Simulation summary

Compound, Case, Functional, Remark, Result
F_O in amorphous In-Ga oxide (In:Ga = 1:5), "charge +1, as a fluoride ion, with F bonded to Ga at 1.90 Å, Ga at 2.11 Å, In at 2.27 Å", r²SCAN, a learned potential made the glass, "highest harmonic wavenumber of the defect's atoms, with the host held 443 cm-1; Bader charge of that F -0.78 e"
Cl on O's site in amorphous InGaZnO4, "charge -1, as a chloride ion, with two electrons trapped near it, with Cl bonded to Zn at 2.27 Å, Zn at 2.52 Å, Zn at 2.61 Å", r²SCAN, a learned potential made the glass, "highest harmonic wavenumber of the defect's atoms, with the host held 302 cm-1; Bader charge of that Cl -0.68 e"
N on O's site in amorphous Ga2O3, "charge -1, as a nitride ion, with N bonded to Ga at 1.84 Å, Ga at 1.86 Å, Ga at 1.88 Å, Ga at 2.23 Å", r²SCAN, a learned potential made the glass, "highest harmonic wavenumber of the defect's atoms, with the host held 785 cm-1; Bader charge of that N -1.62 e"
"nitrogen incorporated in place of oxygen in an amorphous oxide of In, Ga and Zn in the atomic ratio 1:2:1", "charge -1, as a nitride ion, with N bonded to Ga at 1.89 Å, Zn at 1.97 Å, Zn at 2.04 Å, In at 2.17 Å", r²SCAN, a learned potential made the glass, "highest harmonic wavenumber of the defect's atoms, with the host held 720 cm-1; Bader charge of that N -1.59 e"